Computed values

TaMoB in Cmcm, (101) surface by r2SCAN meta-GGA -> surface energy 3.20 J/m²